Calculated properties

At the r2SCAN meta-GGA level, an O atom (bonded to 1 In and 2 Zn; 2.64 Å from the defect) at interstitial H (charge +1; as a hydroxyl; nearest metals Zn at 2.4 Å, Zn at 2.5 Å, In at 2.7 Å, Ga at 3.5 Å and In at 3.6 Å) in InGaZnO₄ in a low-density amorphous state at 5.24 g/cm³ (remark: such values missed their lab check; a learned potential made the glass) shows a ¹⁷O NMR quadrupolar coupling parameter C_Q of 4.74 MHz and an electric-field-gradient (EFG) asymmetry η of 0.53.